Simulation summary

According to ωB97M-V//r²SCAN+rVV10, (cyclopentadienyl)trimethoxohafnium adsorbed on a full inhibitor layer of aniline (bound by aniline + OH* → C6H6N* + H2O; 4.2 per nm²) on amorphous HfO2 with 6.7 OH per nm² (1.19 nm² cell) (remark: not checked against measurements; one patch of a glass that a learned potential made) has an adsorption energy of the intact molecule, negative when bound of -0.82 eV. According to r²SCAN+rVV10, MoO2Cl2 adsorbed on a full inhibitor layer of aniline (bound by aniline → C6H6N* + H*; 2.7 per nm²), less one molecule per cell, on adsorbate-free (010) face of NiSi (Miller indices referred to the Pnma cell with b shortest) (A = 1.13 nm² per cell) (remark: not checked against measurements; the slab has a lower form) has an adsorption energy of the intact molecule, negative when bound of -2.96 eV. According to rev-vdW-DF2//r²SCAN+rVV10, MoCl5 adsorbed on a full inhibitor layer of acetic acid (bound by AcOH + OH* → C2H3O2* + H2O; 4.1 per nm²) on Mo native oxide, modeled as a-MoO3 with 4.1 OH/nm² (A = 1.46 nm² per cell) (remark: not checked against measurements; a structure isn't fully relaxed; one patch of a glass that a learned potential made; the reference layer relaxed to a lower form) has an adsorption energy of the intact molecule, negative when bound of -0.98 eV. At the optB88-vdW//r²SCAN+rVV10 level, H2 adsorbed on Cu2O(100) with 5.6 bridging OH per nm² (a model of copper's native oxide), carrying the product of MoCp2H2 → MoH(C5H5)2* + H* (1.43 nm² cell) (remark: not checked against measurements) shows an adsorption energy of the intact molecule, negative when bound of -0.11 eV. At the optB88-vdW//r²SCAN+rVV10 level, H2 adsorbed on a full inhibitor layer of butyltrihydroxysilane (bound by Si(nBu)(OH)3 + H* → SiC4H11O2* + H2O; 2.8 per nm²) on amorphous SiO2 with 4.1 OH/nm² (A = 1.45 nm² per cell) (remark: r2SCAN+rVV10 missed its lab check on layers' densities and losses; one patch of a glass that a learned potential made; the slab has a lower form) shows an adsorption energy of the intact molecule, negative when bound of -0.13 eV. According to rev-vdW-DF2//r²SCAN+rVV10, tricarbonyl(trimethylenemethane)ruthenium adsorbed on a full inhibitor layer of (dimethylamino)trimethylsilane (bound by SiMe3(NMe2) → SiC5H14N* + H*; 2.7 per nm²) on clean CoSi2(111) surface with Si-Co-Si trilayer termination (A = 1.10 nm² per cell) (remark: not checked against measurements) has an adsorption energy of the intact molecule, negative when bound of -0.43 eV. According to rev-vdW-DF2//r²SCAN+rVV10, tetrakis(dimethylamido)hafnium adsorbed on a full inhibitor layer of (dimethylamino)trimethylsilane (bound by SiMe3(NMe2) + H* → SiC3H9* + C2H7N; 2.8 per nm²) on model of the native oxide film on cobalt, wurtzite CoO(0001) with bridging OH at a surface density of 5.7 nm⁻² (A = 1.40 nm² per cell) (remark: not checked against measurements; this method nearly closes the oxide's gap) has an adsorption energy of the intact molecule, negative when bound of -0.52 eV. According to r²SCAN+rVV10, tricarbonyl(2,3-dimethylbutadiene)ruthenium adsorbed on H-passivated 4H-SiC(0001) with one H atom per top-layer Si (A = 0.98 nm² per cell) (remark: not checked against measurements; on the hexagonally stacked one of this polytype's two terraces) has an adsorption energy of the intact molecule, negative when bound of -0.44 eV. According to rev-vdW-DF2//r²SCAN+rVV10, H2O adsorbed on a full inhibitor layer of isopropanol (bound by iPrOH → C3H7O* + ½ H2; 3.4 per nm²) on clean (111) surface of copper (A = 1.48 nm² per cell) (remark: r2SCAN+rVV10 missed its lab check on layers' densities and losses) has an adsorption energy of the intact molecule, negative when bound of -0.28 eV. At the rev-vdW-DF2//r²SCAN+rVV10 level, tricarbonyl(trimethylenemethane)ruthenium adsorbed on a full inhibitor layer of butanethiol (bound by BuSH → C4H9S* + H*; 2.5 per nm²) on clean (100) surface of TiC (A = 1.21 nm² per cell) (remark: not checked against measurements) shows an adsorption energy of the intact molecule, negative when bound of -0.52 eV. At the r²SCAN+rVV10 level, MoO2Cl2 adsorbed on a full inhibitor layer of butanethiol (bound by BuSH → C4H9S* + ½ H2; 6.1 per nm²), less one molecule per cell, on clean (110) surface of tungsten (A = 1.48 nm² per cell) (remark: not checked against measurements; it binds more strongly between the inhibitors; the adsorbed precursor is ionized, so this holds only at about one per cell; the reference layer relaxed to a lower form) shows an adsorption energy of the intact molecule, negative when bound of -1.06 eV. At the r²SCAN+rVV10 level, MoO2Cl2 adsorbed on a full inhibitor layer of aniline (bound by aniline + OH* → C6H6N* + H2O; 4.9 per nm²), less one molecule per cell, on (0001)-oriented wurtzite ZnO with a hydroxyl-terminated surface carrying 5.6 bridged OH groups/nm² (A = 1.44 nm² per cell) (remark: not checked against measurements; includes a rearrangement of the surface; the polar slab has an unscreened field) shows an adsorption energy of the intact molecule, negative when bound of -0.65 eV.